Calculated properties

At the r2SCAN meta-GGA level, Hf4Co3Ru [I4/mmm] shows a wavelength (dip in reflectance) of 650 nm and a reflectance (dip in reflectance) of 42 %.
At the r2SCAN meta-GGA level, Mg2Rh3Bi [P-3m1, #164] shows a wavelength (dip in reflectance) of 740 nm and a reflectance (dip in reflectance) of 51 %.
At the r2SCAN meta-GGA level, Sc4RuPd2Sn [R-3m] shows a wavelength (dip in reflectance) of 390 nm and a reflectance (dip in reflectance) of 34 %.
According to r2SCAN meta-GGA, Mg6GaSn2 [Immm, #71] has a wavelength (dip in reflectance) of 390 nm and a reflectance (dip in reflectance) of 66 %.
According to r2SCAN meta-GGA, LaRuAsO [P4/nmm, #129] has a wavelength (dip in reflectance) of 470 nm and a reflectance (dip in reflectance) of 32 %.
According to r2SCAN meta-GGA, HfTi2Ta [P4/mmm] has a wavelength (dip in reflectance) of 540 nm and a reflectance (dip in reflectance) of 40 %.
At the r2SCAN meta-GGA level, Y2MgSn [P4/mmm, #123] shows a wavelength (dip in reflectance) of 500 nm and a reflectance (dip in reflectance) of 45 %.
According to r2SCAN meta-GGA, ScZrIr6 [P4/mmm, #123] has a wavelength (dip in reflectance) of 460 nm and a reflectance (dip in reflectance) of 45 %.